DFT results

RuAl (ruthenium monoaluminide) [#221], Mn substituting for Ru at the (112) antiphase boundary, 1/2[11-1] translation, with the structure then moved off ideal parallel to the fault plane | PBEsol on r2SCAN geometries (remark: not checked against measurements; this method finds another magnetic state) | ΔE_seg (site adjacent to the fault plane, nearest position, negative = segregation favored) -0.352 eV
adsorbate-free Al(111), surface Al atom (bonded to 8 Al, and to 2 O of the adsorbate; 0.2 Å above the adsorbate-free surface's top heavy atom) beside reacted O2 (split into 2 × O (on Al)), adsorbed at a surface density of 0.91 × 10¹⁴ per cm² | PBEsol ΔSCF on r2SCAN+rVV10 geometries (remark: its lab check passed, but had no case like this; other products may be lower) | Fermi-referenced Al 2p3/2 XPS binding energy calibrated to a single measured peak 73.55 eV | ΔE_B(Al 2p3/2) relative to the substrate line 0.91 eV
formation of SiI3* and iPr-amd* from SiI3N(C(CH3)(NCH(CH3)2))(CH(CH3)2)* on the CoSi(100) surface terminated by Co and Si atoms, iPr-amd: N,N'-diisopropylacetamidinate | RPBE//rev-vdW-DF2 (remark: an adsorbate has partly split; a lower, chelated state may have been missed; only an estimate, as no saddle converged) | E_TS − E_IS, with the adsorbed reactant as initial state 1.65 eV
pseudomorphic Ni on Rh(110) | r2SCAN+rVV10 (remark: this method missed its lab check on wetting; the slab's magnetism may be an artefact) | differential formation energy per atom of monolayer 1, unstrained bulk metal reference (wetting if negative) -0.12 eV | per-atom energy of added monolayer 2 with the unstrained bulk metal as zero 0.26 eV | surface energy change Δγ at 1 ML, with the film metal referenced to its bulk -0.19 J m⁻² | adsorption energy per atom of the first monolayer, free-atom reference (positive = exothermic) 4.97 eV | ΔE_bury per atom (first ML beneath one substrate layer) 0.21 eV
Zn in place of one Ta atom 4.2 Å below the Si-terminated TaSi2(10-12) surface | rev-vdW-DF2 (remark: this method missed its lab check on pure metals) | formation energy of substitutional Zn on the Ta site (referenced to the elemental solids) 3.64 eV
the reaction Me-amd* + HCOOH* → HMe-amd* + HCOO* on Ru(10-15), HMe-amd: N,N'-dimethylacetamidine, Me-amd: N,N'-dimethylacetamidinate | rev-vdW-DF2 | oxygen-hydrogen distance in the activated complex (bond being broken) 1.15 Å | r(N···H) of the newly forming bond in the transition structure 1.41 Å | TS imaginary mode frequency with a frozen slab (absolute value) 660 cm^-1 | net charge on the adsorbate at the saddle point (Bader partitioning) -0.48 e | ΔE_ZPE‡ for the forward reaction -0.07 eV
freestanding (111)-oriented monoclinic HfO2 (P21/c) thin film with a thickness of 5 cation layers, 4 H2O adsorbed on each surface per 49 Å² cell | PBEsol on r2SCAN+rVV10 geometries (remark: not checked against measurements) | excess energy over the bulk monoclinic (P21/c) polymorph and free H2O molecules at 0 K -72.3 meV per cation
reduced-density amorphous InGaZnO4 (ρ = 5.53 g cm⁻³), O atom (bonded to 1 In and 2 Ga; 3.98 Å from the defect) at an O vacancy (charge +2; the missing O was bonded to 2 In and 1 Ga; nearest metals In at 2.2 Å, Ga at 2.3 Å, In at 2.4 Å, In at 3.3 Å and Ga at 3.6 Å) | LAK on r2SCAN geometries (remark: such values missed their lab check; a learned potential made the glass) | NQCC C_Q for ¹⁷O -4.33 MHz
gas-phase dissociative electron attachment e⁻ + benzotriazole → C6H4N3⁻ (SMILES c1ccc2c(c1)[N]N=N2) + H | B2GP-PLYP-D3(BJ)//ωB97X-D3(BJ) (remark: not checked against measurements) | thermodynamic threshold (T = 0 K) 0.86 eV
HfO2 in the polar orthorhombic Pca2_1 structure with Gd replacing 3.12% and Sc replacing 3.12% of the cations, charge-balanced by vacancies on 1.56% of the O sites, stress-free, one Hf30GdScO63 SQS, homogeneous ferroelectric reversal along the tetragonal-mediated path | r²SCAN (remark: not checked against measurements) | polarisation switching barrier 67.7 meV per formula unit | energy difference between the reversed and initial states at fixed dopant positions 11.6 meV per formula unit | P_s = ΔP/2 along the c axis 48.2 μC/cm2
gas-phase abstraction Ru(C6H6)(chd) + Cl → Ru(cyclo[CH2CHCHCHCHCH])(C6H6) + HCl, chd: 1,3-cyclohexadiene | r2SCAN-D4//ωB97X-D3(BJ) (remark: the same calculation in ωB97M-V missed its lab check on activation energies; the saddle lies below the separated products) | activation enthalpy ΔH‡ at 298 K for the doublet pathway from isolated reactants -114.1 kJ/mol
amorphous SiO2 with 4.1 OH per nm², reaction O-H* + Ge2H6 → O-GeH2(GeH3)* + H2, 1.45 nm² cell | ωB97M-V//r2SCAN+rVV10 (remark: r2SCAN+rVV10 missed its lab check on barriers; one patch of a glass that a learned potential made; the slab has a lower form) | barrier height measured from the adsorbed state 1.83 eV | transition-state level, with the zero of energy at the separated reactants 1.24 eV
gaseous Nb(NtBu)(NEt2)2, name: (tert-butylimido)bis(diethylamido)niobium | r2SCAN-D4//ωB97X-D3(BJ) (remark: not checked against measurements) | vertical ionization potential 5.88 eV | adiabatic ionization potential with rearrangement of the cation 5.43 eV | EA (vertical) 0.19 eV | adiabatic electron affinity (EA_a) 0.35 eV | vertical detachment energy of the anion 0.31 eV
aqueous Si–N cleavage of the SiF3-N(SiH3)2 cluster model of SiN_x with water as the reactant and NH3 as the promoter, microsolvated by 3 extra waters, 1 mol/L etchant, associative route | PBE0-D3(BJ)/SMD//B3LYP-D4 (remark: this method missed its lab check; in ωB97M-V/SMD it lies below a neighboring minimum, so is no barrier from that side) | ΔG(separated reactants → TS2) at 25 °C with 2 H transfers in TS2 -4.1 kJ/mol
BH3* + F* → BH2* + HF* step on the (110) surface of W | harmonic transition-state theory on RPBE//rev-vdW-DF2 | log10 of the forward rate constant in s⁻¹ at 200 °C, per site at unit coverages -3.7 | log10 of the forward rate constant in s⁻¹ at 300 °C, per site at unit coverages -0.8 | log10 of the forward rate constant in s⁻¹ at 400 °C, per site at unit coverages 1.3 | log10 of the backward rate constant in site⁻¹ s⁻¹ at 300 °C and unit coverages 7.6
gaseous Fe(CO)3(OH2), name: aquatricarbonyliron | B2GP-PLYP-D3(BJ)//ωB97X-D3(BJ) (remark: not checked against measurements; spin-contaminated) | vertical ionization potential 6.93 eV | EA (vertical) 0.34 eV
gaseous AsOF2, name: difluorooxoarsenic | binary-encounter-Bethe (BEB) theory on Hartree-Fock orbitals with an ωB97M-V threshold (remark: not checked against measurements; its ionization threshold is unsure) | ⟨σ_ion v⟩ for Maxwellian electrons at kT_e = 2 eV 3.1e-17 m³/s | ⟨σ_ion v⟩ for Maxwellian electrons at kT_e = 3 eV 3.6e-16 m³/s | ⟨σ_ion v⟩ for Maxwellian electrons at kT_e = 5 eV 3.4e-15 m³/s | ⟨σ_ion v⟩ for Maxwellian electrons at kT_e = 10 eV 2.5e-14 m³/s
SiH3Cl adsorbed on bare Mo(110), coverage 0.89 per nm², reacted: split into SiH2 (on Mo), H (on Mo) and Cl (on Mo), 1 Si-H and 1 Si-Cl bonds opened | r2SCAN+rVV10 (remark: this method missed its lab check; other products may be lower) | reactive adsorption energy relative to the gas-phase molecule (negative = exothermic) -4.38 eV
third transition state in the aqueous cleavage of the Si-O bond of Si(OH)2F-OSi(OH)3 (a cluster model of SiO2) by water (helped by NH4⁺), 3 further explicit waters, etchant at 1 mol/L, associative path; at this point: H transfer | ωB97M-V/SMD//B3LYP-D4 | Si-O Wiberg bond order (bond to the leaving group) 0.40 | IAO atomic charge at the Si centre 1.92 e | IAO partial charge of the leaving oxygen atom -0.93 e
freestanding (110)-oriented monoclinic Hf0.5Zr0.5O2 (P21/c) thin film with a thickness of 8 cation layers, layered order with Hf and Zr each on every other plane, no surface passivation | r2SCAN+rVV10 (remark: this method missed its lab check) | Δd_1,2/d_bulk (cation layers counted from the higher-vacuum-level face) -16.7 % | Δd_2,3/d_bulk (cation layers counted from the higher-vacuum-level face) 7.4 % | Δd_3,4/d_bulk (cation layers counted from the higher-vacuum-level face) -5.3 % | Δd_4,5/d_bulk (cation layers counted from the higher-vacuum-level face) 3.0 % | Δd_5,6/d_bulk (cation layers counted from the higher-vacuum-level face) -5.4 % | Δd_6,7/d_bulk (cation layers counted from the higher-vacuum-level face) 7.3 %
gaseous InHI2, name: hydridodiiodoindium | ωB97M-V//ωB97X-D3(BJ) | In 5p AO contribution to the excess-electron MO (optimized anion) 35 % | In 5s AO contribution to the excess-electron MO (optimized anion) 26 % | I 5p AO contribution to the excess-electron MO (optimized anion) 24 % | H 1s AO contribution to the excess-electron MO (optimized anion) 9 % | proportion of the added electron's orbital lying outside the occupied shells of the free atoms at the optimized anion geometry 7 % | r_rms of the extra electron's orbital in the relaxed anion 2.3 Å
ZrO2 with molybdenum on 12.5% of its cation sites and charge-compensating vacancies on 6.25% of its cation sites, in the polar orthorhombic Pca2_1 phase, unstressed, a single quasi-random Zr26Mo4O64 supercell, uniform P reversal in which polar and spacer layers trade places | PBEsol (remark: not checked against measurements) | energy difference between the reversed and initial states at fixed dopant positions 5.2 meV per formula unit | P_s = ΔP/2 along the c axis 41.8 μC/cm2
amorphous In-Ga-Zn oxide (In:Ga:Zn = 1:2:1), O atom (bonded to 1 In, 1 Ga and 1 Zn; 3.87 Å from the defect) at an O vacancy holding one H (charge -1; as H on metal; the missing O was bonded to 3 Ga; nearest metals Ga at 1.4 Å, Zn at 2.0 Å, Ga at 2.3 Å, Zn at 3.0 Å and Ga at 3.2 Å) | HSE06 on r2SCAN geometries (remark: such values missed their lab check; a learned potential made the glass; metals trap two of the electrons, and in HSE06 such forms are almost never as stable as charge +1) | NQCC C_Q for ¹⁷O 6.23 MHz
bilayer-stepped 4H-SiC(000-1):H surface, reaction CH3(g) + H* → CH4(g) (abstraction by a radical) at a surface Si atom at a step's edge, periodic surface cell, 2.62 nm² | r2SCAN+rVV10 (remark: this method missed its lab check on barriers) | ΔE‡ (from the adsorbed state) 0.19 eV | ΔE‡ measured from the infinitely separated reactants 0.07 eV | E_a,rev (from adsorbed products) 1.00 eV | overall activation energy, largest rise from any state to a later one, with desorption included 0.19 eV
short-circuited Mo(110)/wurtzite Al0.67Sc0.33N(0001)/Mo(110) capacitor, 8 cation planes thick, ordered alloy with zigzag chains of the rarer cation, bcc Mo strained to fit the film, abrupt single-domain model, with 2/3 N added for each outermost cation at its top interface, polarized away from the top interface | LDA on r2SCAN+rVV10 geometries (remark: not checked against measurements; an electrode reconstructed) | change in the top electron barrier on going from the stoichiometric to the off-stoichiometric interface 0.64 eV
Si0.5Ge0.5(100)-(2×1), with one H on each dimer atom, etch step (*Ge)(*GeH)(*Si)Si(OH) + H2O(g) → (*Ge)(*Si)Si(OH)2 + *GeH2 (H2O breaking the Si-Ge dimer bond), at the Si that starts bonded to O at 1.66, Si at 2.36, Ge at 2.40 and Ge at 2.46 Å, whose 2.46 Å bond breaks, 1.22 nm² cell | HSE06-D3(BJ)//r2SCAN+rVV10 (remark: r2SCAN+rVV10 missed its lab check on barriers; one random arrangement of the alloy) | barrier height ΔE‡ above the adsorbed pre-reaction complex 1.23 eV | transition-state energy minus the sum of the isolated reactant energies 0.79 eV | reverse activation energy 1.73 eV
one excess Al atom in organosilicate low-k dielectric (SiCOH) with 1/4 of bridges as CH2, net charge +3, mean of per-cell minimum-energy sites | r²SCAN (remark: this method missed its lab check; the glass is a bond-switching model) | nearest-neighbor distance of Al 1.81 Å
bare Ge(001)-(2×1) surface, biaxial strain +1.5%, reaction BH3(g) → BH2* + H* (dissociative adsorption) at the two atoms of one dimer (bare Ge and bare Ge), periodic surface cell, 2.64 nm² | HSE06-D3(BJ)//r2SCAN+rVV10 (remark: r2SCAN+rVV10 missed its lab check on barriers; other bonds change too) | reverse activation energy 0.19 eV
the reaction Mo(N(CH3)2)4* → Mo(CH3NCH2)(N(CH3)2)3* + H* on Si-terminated hexagonal MoSi2(10-11) | r2SCAN+rVV10//rev-vdW-DF2 (remark: the same calculation in rev-vdW-DF2 missed its lab check; the barrier may be too low, as DFT didn't follow the whole path) | E_TS − E_IS, with the adsorbed reactant as initial state 1.26 eV | transition-state energy relative to the gas-phase reactant -1.63 eV
adsorbate-free Si(100)-p(2×2), buckled dimers, removal of one surface atom as Si(g), 1.18 nm^2 surface supercell | r2SCAN+rVV10 (remark: not checked against measurements; an upper bound) | E_rem, lowest value among the sites found, any ligands sourced from the surface 6.20 eV
AlN(0001) with 3/4 ML NH2 and 1/4 ML NH3 on the top-layer Al atoms, reaction N-H* + butanal → N-(butanal·H)*, simulation cell cross-section 1.00 nm² | r2SCAN+rVV10 (remark: the polar slab has an unscreened field) | d_TS(H–O) of the bond formed in the reaction 1.60 Å | d_TS(C–N) of the bond formed in the reaction 1.90 Å | d_TS(N–H) of the bond cleaved in the reaction 1.05 Å | TS imaginary frequency (lower bound) 162 cm^-1 | zero-point vibrational energy (ZPVE) correction to the transition-state energy vs separated reactants 0.08 eV
Si–N bond cleavage by aqueous OH⁻ in the silicon nitride cluster model SiF3-NH2, microsolvated by 3 extra waters, 1 mol/L etchant, associative route | ωB97M-V/C-PCM//B3LYP-D4 (remark: this method missed its lab check; ωB97M-V's Si-N barriers are far below those from measured etch rates) | ΔG‡ at 25 °C (maximum rise in G from the reactants or any prior minimum) 38.0 kJ/mol | decadic logarithm of the Eyring–Polanyi rate per bond in s⁻¹ at 25 °C with etchant at 1 mol dm⁻³ 6.1